DFT results

## MgAl₁₀O₁₆ (100) surface (space group Cm)
r2SCAN results
surface energy: 1.31 J/m2

## Mg₄Ni (space group P4/nbm)
r2SCAN results
volume: 20.3 Å³/atom

## CePd₂Ga₃ (space group P6/mmm)
r2SCAN results
remark: the magnetic order is undecided
magnetic moment: 0.00 μB/atom

## LiBC (space group P6₃/mmc)
HSE06+D3 results
computed least direct gap: 1.98 eV
density: 2.28 g/cm³
energy above competing phases: -99 meV/atom

## LaZnGa (space group P63/mmc)
r2SCAN results
formation energy: -0.60 eV/atom

## Ca₃Cu₂Pb₂As₄ (space group P-3m1)
r2SCAN results
bulk modulus: 40 GPa

## TiP-type ZrP (10-12) surface
r2SCAN results
work function: 3.18 eV

## CaCu5-type LaCu₅
r2SCAN results
shear modulus: 32 GPa
Young's modulus: 87 GPa